Computed values

We ran RPBE on interstitial F at the coincidence interface of Si-terminated CoSi2(111) with N-terminated wurtzite AlN(000-1) (one solute atom per 1.10 nm², matched at 9:13 surface cells, rotated by 13.9°, AlN strained by 0.7% and 0.7%) (remark: not checked against measurements; an idealized interface, with no sites tried inside the AlN) and found that its E_seg,min (bulk interstitial reference in CoSi2, negative = bound) is -2.81 eV. When interstitial O at the coincidence interface of Si-terminated CoSi2(111) with Si-terminated 3C-SiC(111) (one solute atom per 1.10 nm², matched at 9:13 surface cells, rotated by 13.9°, SiC strained by 1.5% and 1.5%) is calculated with r2SCAN meta-GGA (remark: not checked against measurements; an idealized interface, with no sites tried inside the SiC), the E_seg,min (bulk interstitial reference in CoSi2, negative = bound) is -1.91 eV. We ran RPBE on interstitial B at the Si-terminated CoSi2(111)/Ta-terminated WC-type TaN(0001) coincidence interface (one solute atom per 0.86 nm², matched at 7:12 surface cells, rotated by 10.9°, TaN strained by -2.2% and -2.2%) (remark: not checked against measurements; an idealized interface, with no sites tried inside the TaN) and found that its E_seg,min (bulk interstitial reference in CoSi2, negative = bound) is -2.43 eV. We ran RPBE on interstitial B at the Si-terminated CoSi2(111)/Ru(0001) coincidence interface (one solute atom per 0.86 nm², matched at 7:13 surface cells, rotated by 5.2°, Ru strained by 2% and 2%) (remark: not checked against measurements; an idealized interface, with no sites tried inside the Ru) and found that its E_seg,min (bulk interstitial reference in CoSi2, negative = bound) is -2.60 eV. We ran r2SCAN meta-GGA on interstitial B at the coincidence interface of Si-terminated CoSi2(111) with Ti(0001) (one solute atom per 0.86 nm², matched at 7:12 surface cells, rotated by 10.9°, Ti strained by -2.2% and -2.2%) (remark: not checked against measurements; an idealized interface, with no sites tried inside the Ti; the partner has distorted; the host has moments that may be an artifact; the interface was relaxed in a higher electronic state) and found that its E_seg,min (bulk interstitial reference in CoSi2, negative = bound) is -3.50 eV. When interstitial O at the Σ9 (221)[1-10] symmetric tilt grain boundary in fluorite CoSi2 (most stable interstitial site, one solute atom per 1.27 nm²) is calculated with r2SCAN meta-GGA (remark: not checked against measurements), the interstitial segregation energy with respect to bulk CoSi2 (negative if segregation is exothermic) is -1.18 eV. We ran r²SCAN+rVV10 on interstitial B at the coincidence interface of Si-terminated CoSi2(111) with two sheets of graphene (most stable interstitial site, one solute atom per 1.10 nm², matched at 3:7 surface cells, rotated by 10.9°, graphene strained by 0.1% and 0.1%) (remark: not checked against measurements; an idealized interface, with no sites tried inside the graphene) and found that its interstitial segregation energy with respect to bulk CoSi2 (negative if segregation is exothermic) is -1.86 eV. When interstitial O at the coincidence interface of Si-terminated CoSi2(111) with bcc Ta(110) (one solute atom per 1.22 nm², matched at 5:8 surface cells, rotated by 24.7°, Ta strained by 0.5% and -1.5%) is calculated with RPBE (remark: not checked against measurements; an idealized interface, with no sites tried inside the Ta), the E_seg,min (bulk interstitial reference in CoSi2, negative = bound) is -2.59 eV.